First-principles data

crystal, space group, case, method, remark, result, measured
(100)-oriented MgCd2Hg2S5 surface, I-4m2, film 6.2 angstroms in thickness, DFT-HSE06, -, ⟨d_NN⟩ 2.469 Å; extent of the slab's atomic coordinates along the surface normal 4.502 Å; shortest interatomic contact 2.375 Å, -
BaPtZn3, I4mm, "neutral Zn vacancy defect (v_{Zn}) (4-fold site), 25-atom simulation cell", r2SCAN+SOC, -, density of electronic states g(E) within roughly 0.4 eV on either side of the Fermi level 0.462 states/eV per atom, -
LiMgWPd9, I4/mmm, -, MACE-MPA-0 (machine-learned potential), -, E_f -0.30 eV/atom, -
Rh2Ag2Cu10TaAl, Fmm2, -, optB88-vdW, -, computed band-gap energy 0.00 eV, -
TaV3Ga2C2, P3m1, -, PBEsol+SOC, -, density of electronic states g(E) within roughly 0.4 eV on either side of the Fermi level 0.547 states/eV per atom, -
Zn2Cd2SSeTe2, Amm2, -, DFT-PBEsol, -, average electron effective mass 0.07 mₑ, -
CaMgPd, Pnma, "(001) surface, 12.6 Å film", r2SCAN+SOC, doubtful: it includes the strain energy of another functional's geometry, γ_surf 0.91 J/m2, -
KNa2Au3AsP, R3m, -, SG4, -, Debye characteristic temperature from elastic data 171.6 K, -
(010)-oriented WSi2C3 surface, Imm2, film 4.8 angstroms in thickness, DFT-HSE06, doubtful: it includes the strain energy of another functional's geometry, γ_surf 1.51 J/m2, -
(110)-oriented WMo2Cr surface, P4mm, film 6.5 angstroms in thickness, DFT-r2SCAN, -, ⟨d_NN⟩ 2.567 Å; extent of the slab's atomic coordinates along the surface normal 4.360 Å; shortest interatomic contact 2.490 Å, -
TiNbRu3Al, Amm2, -, PET-MAD-S 1.6 (machine-learned potential), -, E_f -0.72 eV/atom, -
wurtz-stannite Cu2CdSiS4, -, "substitutional As impurity at the Si site (As_{Si}), 1 in every 4 substituted", DFT-HSE06, -, computed maximum bandgap in the neighbourhood of the Fermi energy 0.802 eV; computed E_gap (HOMO-LUMO) 0.601 eV; total magnetic moment per cell 1 μB; largest local spin magnetic moment μ_spin 0.178 μB, "undoped Cu2CdSiS4 (wurtz-stannite, Pmn21): band gap 2.45 eV (300 K, indirect)"
SrPdIn2Ga2, Cmc21, -, HSE12s, -, volume 22.6 Å3/atom, -
(010)-oriented Sc2VC2 surface, C2/c, film 14.5 angstroms in thickness, DFT-HSE06, -, WF 3.09 eV, -
Na2AuCoO4, Amm2, "neutral O interstitial, 32-atom cell", DFT-PBEsol, not the ground state; doubtful, total magnetic moment per cell 8 μB; largest local spin magnetic moment μ_spin 1.513 μB, -
Ba4Sc2TaSnO12, I4/mmm, -, DFT-r2SCAN, -, E_f -3.12 eV/atom, -
Ti3Fe5RuSi3, Imm2, -, DFT-PBEsol, doubtful: the gap is so narrow that the bands may be inverted, average electron effective mass 1.56 mₑ, -
IrCu, -, "slab cut parallel to the (110) plane, thickness ≈ 8 Å, indexed as {110} in the underlying tetragonal cell", DFT-PBEsol, -, WF 5.30 eV, -
Ta3In2Se6, C2, -, DFT-PBEsol, -, density of electronic states g(E) within roughly 0.4 eV on either side of the Fermi level 0.317 states/eV per atom, -
(110)-oriented HfZr2CN2 surface, I4/mmm, film 11.4 angstroms in thickness, DFT-PBEsol, -, γ_surf 1.73 J/m2, -
NiTeO4, P21/c, "F substituting for O (next to 2 Ni and 1 Te), 1 in 24", DFT-PBEsol, "doubtful: the moment doesn't fit the electron count, so bands are partly filled on this k-mesh", total magnetic moment per cell 0.721 μB; largest local spin magnetic moment μ_spin 1.453 μB, -
Tl2VCl3F3, Fmm2, -, DFT-r2SCAN, doubtful, average electron effective mass 5.12 mₑ, -
Ti5Fe4Ga, P4/mmm, "(101) surface, 5.7 Å film", r2SCAN+rVV10, doubtful: it includes the strain energy of another functional's geometry, γ_surf 3.03 J/m2, -
Ti3TaC2N2, R-3m, "neutral Ti vacancy defect (v_{Ti}) (next to 6 N), 32-atom simulation cell", DFT-HSE06, -, density of electronic states g(E) within roughly 0.4 eV on either side of the Fermi level 0.221 states/eV per atom, -
SiGe3C4, Cm, -, DFT-HSE06, -, volume 11.4 Å3/atom, -
(10-10)-oriented Mg3La3PdAu2 surface, P-62m, film 20.1 angstroms in thickness, DFT-r2SCAN, -, density of electronic states g(E) within roughly 0.2 eV on either side of the Fermi level 0.844 states/eV per atom, -
(110)-oriented MgRuRhSi surface, F-43m, film 10.5 angstroms in thickness, r2SCAN+SOC, doubtful: it includes the strain energy of another functional's geometry, γ_surf 1.90 J/m2, -
Pt2Ni, I41/amd, -, r2SCAN+rVV10, -, volume 13.8 Å3/atom, -
ScAgSe2, P-3m1, -, PET-MAD-S 1.6+D3(BJ) (machine-learned potential), -, volume 21.5 Å3/atom, -
Cr2Al3, P4132, "(001) surface, 12.9 Å film", r2SCAN+rVV10, doubtful, WF 4.21 eV, -
BeCdO2, I-42d, "substitutional N impurity at the O site (N_{O}), N doping level: 5%", DFT-PBEsol, doubtful, computed maximum bandgap in the neighbourhood of the Fermi energy 0.608 eV, -
HfPTe, Immm, -, DFT-PBEsol, -, bulk modulus K 83 GPa, -